Calculated properties

compound; symmetry; functional; result
hexagonal intermetallic ScPd6Sn2; P-62m, #189; r2SCAN+rVV10; electronic density of states near the Fermi level (within about 0.2 eV) 0.283 states/eV per atom
hexagonal intermetallic PtNi4In; P-6m2, #187; DFT (PBEsol); "electronic density of states near the Fermi level (within about 0.2 eV) 1.468 states/eV per atom; spin polarization around the Fermi energy -30.61 %; highest spin moment of any atom 0.318 Bohr magnetons"
tetragonal intermetallic Nb5V2; I4/mmm, #139; DFT-LDA; electronic density of states near the Fermi level (within about 0.2 eV) 1.549 states/eV per atom
tetragonal AgHgCdSiS4; I-4, #82; AM05; electronic density of states near the Fermi level (within about 0.2 eV) 0.556 states/eV per atom